## U3HfN4 [I4/mmm]
r2SCAN results
remark: the magnetic order is undecided
net magnetization: 0.53 μ_B/atom

## Cs4P2O7 [Cm]
r2SCAN results
formation energy from the elements: -2.37 eV/atom

## YMg2Ga [Cmcm]
r2SCAN results
average volume per atom: 22.8 A^3/atom

## Be2MnI6 [Ibam]
HSE06 results
bandgap calculated with the HSE06 hybrid functional: 4.10 eV

## SO3 [Ama2]
r2SCAN+rVV10 results
net magnetization: 0.00 μ_B/atom

## Li13Co6RuO20 [P2]
r2SCAN+U results
net magnetization: 0.08 μ_B/atom

## Rb3Sb2Br9 [P-3m1]
PBE results
net magnetization: 0.00 μ_B/atom

## NaOH·3H2O [P21]
r2SCAN+rVV10 results
average volume per atom: 8.3 A^3/atom

## RbNbF6 [Fm-3m]
r2SCAN results
ρ_calc: 2.31 g cm⁻³
decomposition energy (negative if stable): 28 meV/atom
E_coh per atom: 4.94 eV/atom

## Ta5NbS4 [Aem2]
r2SCAN+rVV10 results
average volume per atom: 18.2 A^3/atom

## Li6PN [R-3m]
HSE06 results
calculated direct band gap: 2.06 eV

## NaSrSb [Pnma]
r2SCAN+rVV10 results
ρ_calc: 4.08 g cm⁻³
decomposition energy (negative if stable): 7 meV/atom
E_coh per atom: 2.98 eV/atom

## CaPd2AuSb [P4/nmm]
r2SCAN results
average volume per atom: 21.1 A^3/atom

## Ir3Se2Br5 [P3]
r2SCAN+D4 results
ρ_calc: 7.69 g cm⁻³
decomposition energy (negative if stable): 47 meV/atom

## TmAu3 [I4/mmm]
PBE results
formation energy from the elements: -0.70 eV/atom

## GeTe [P63mc]
r2SCAN+D4 results
net magnetization: 0.00 μ_B/atom

## Ca2H(BH4)3 [C2]
r2SCAN results
calculated energy band gap: 4.46 eV

## NiCo2TiO5 [P1]
r2SCAN+U results
ρ_calc: 5.43 g cm⁻³
decomposition energy (negative if stable): 106 meV/atom

## Rh4BeAl3 [I4/mmm]
r2SCAN results
formation energy from the elements: -1.06 eV/atom

## Cs2ThCl6 [P-3m1]
HSE06 results
calculated direct band gap: 6.34 eV

## PNH2Br3 [P-1]
r2SCAN+D4 results
min ω_opt(Γ): -54 cm⁻¹
highest zone-centre phonon wavenumber with the longitudinal-optical (LO) correction: 3454 cm⁻¹

## K2SrP6 [R-3m]
LAK results
formation energy from the elements: -0.62 eV/atom

## bismuthinite (Bi2S3)
r2SCAN+D4 results
ρ_calc: 6.75 g cm⁻³
decomposition energy (negative if stable): -83 meV/atom
lab value: density = 6.73 g/cm³

## Sc3Ga [Pm-3m]
PBE results
formation energy from the elements: -0.32 eV/atom